Calculated properties

Sn$_2$HfSiO$_8$ (Pmmn) was studied in hybrid DFT (HSE06) (remark: doubtful: a label or description may not fit the structure that was computed), where its energy relative to the ordered Immm structure equals -18.62 meV atom⁻¹.
lithium ruthenate (C2/c) (C2 atomic arrangement with 56% mixed pairs) was studied in DFT-PBEsol (remark: doubtful), where its energy relative to the ordered Immm structure equals 3.478 meV atom⁻¹.
Within Hartree-Fock, CdCa$_2$O$_3$ (C2/m) (remark: doubtful: it includes the strain energy of another functional's geometry) is found to have an energy relative to the ordered Immm structure of 3.095 meV atom⁻¹.
Within RPA@r2SCAN, SrBa$_2$O$_3$ (Immm) (Imm2 ordering) is found to have an energy relative to the ordered Immm structure of -0.846 meV atom⁻¹.
Within TM, GaAlB$_4$ (Fmm2) (remark: doubtful: it includes the strain energy of another functional's geometry) is found to have an energy relative to the ordered Immm structure of -3.470 meV atom⁻¹.
Within DFT (r2SCAN), CdMg$_2$CaTe$_3$Se (P1) is found to have an energy relative to the ordered Immm structure of -0.976 meV atom⁻¹.
Within DFT-PBEsol, Au$_2$SrBa$_3$O (Cmmm) (remark: doubtful) is found to have an energy relative to the ordered Immm structure of 44.79 meV atom⁻¹.
Within MS1, Sn2GeSe3 (C2/m) (C2/m order) (remark: doubtful: it includes the strain energy of another functional's geometry) is found to have an energy relative to the ordered Immm structure of -2.662 meV atom⁻¹.
In$_2$NaBr$_3$ (C2/c) (C2 atomic arrangement with 56% mixed pairs) was studied in hybrid DFT (HSE06), where its energy relative to the ordered Immm structure equals 3.894 meV atom⁻¹.
Y2S2Se (C2/m) was studied in SOGGA11, where its energy relative to the ordered Immm structure equals 23.79 meV atom⁻¹.
MgCaSr$_2$Cl$_8$ (Pmmm) was studied in DFT-PBEsol, where its energy relative to the ordered Immm structure equals 9.975 meV atom⁻¹.
Al$_3$P$_2$As (C2/m) (C2/m ordering) was studied in LAK (remark: doubtful: it includes the strain energy of another functional's geometry), where its energy relative to the ordered Immm structure equals 1.221 meV atom⁻¹.
Within hybrid DFT (HSE06), SnCd$_2$S$_3$ (C2/c) (remark: doubtful: it includes the strain energy of another functional's geometry) is found to have an energy relative to the ordered Immm structure of -10.57 meV atom⁻¹.
Within vdW-DF-cx, MgSn2Se3 (C2/c) (remark: doubtful: it includes the strain energy of another functional's geometry) is found to have an energy relative to the ordered Immm structure of 3.122 meV atom⁻¹.
YbCs$_2$BrCl$_3$ (Cmmm) was studied in DFT (r2SCAN), where its energy relative to the ordered Immm structure equals -33.14 meV atom⁻¹.
Within optPBE-vdW, Sr$_2$BaO$_3$ (C2/m) (remark: doubtful: it includes the strain energy of another functional's geometry) is found to have an energy relative to the ordered Immm structure of -1.603 meV atom⁻¹.